| Formula | Symmetry | Method | Result |
|---|---|---|---|
| InZn$_{3}$Ba$_{2}$ | Fmmm, #69 | DFT-r2SCAN | average QTAIM atomic volume of Ba 30.4 Å³; average QTAIM atomic volume of Zn 28.0 Å³; average QTAIM atomic volume of In 37.7 Å³ |
| Sc$_{4}$Cu$_{3}$Ba$_{3}$O$_{12}$ | I4/mcm, #140 | r2SCAN+U | barium 5p occupation number per atom 5.9; occupied Ba 5p band center relative to the valence band maximum -11.42 eV; copper 3d occupation number per atom 9.3; occupied Cu 3d band center relative to the valence band maximum -4.06 eV; scandium 3d occupation number per atom 1.3; occupied Sc 3d band center relative to the valence band maximum -2.80 eV |